DFT results

Q: What does DFT-HSE06 give for trigonal In₅GaN₅As (space group P3m1, #156)?
A: The D(E) averaged from about 0.4 eV below to about 0.4 eV above EF is 0.076 states/eV per atom.

Task: estimate the rVV10 result for V2SnWS8 (space group Pmm2).
Answer: D(E) averaged from about 0.4 eV below to about 0.4 eV above EF 0.519 states/eV per atom, spin polarization near EF 9.97 % and maximum site-projected spin moment 0.924 μ_B

Q: What does DFT (LDA) give for tetragonal iridium cobalt nickel germanide (Ir₂CoNiGe₈) (space group I4/mmm, #139)?
A: The D(E) averaged from about 0.4 eV below to about 0.4 eV above EF is 0.348 states/eV per atom.

Task: estimate the DFT-PBEsol result for orthorhombic La₂Rh₄ZnIn₅ intermetallic (space group Cmmm, #65) (remark: doubtful).
Answer: D(E) averaged from about 0.4 eV below to about 0.4 eV above EF 0.669 states/eV per atom